Computed values

reaction Ru(acac)3(g) + Al(CH3)3(g) → RuAl(s) + Hacac(g) + 2 CH3CCC(CH3)O(g) + 3/2 HCHO(g) + 3/2 CH4(g) + 1/2 H2O(g), Hacac: acetylacetone (enol), acac: acetylacetonate; ωB97M(2) with measured sublimation enthalpies and rev-vdW-DF2's formation energy of the solid (remark: the same calculation in ωB97M-V missed its lab check); heat of reaction at 298 K (ΔH) 3.17 eV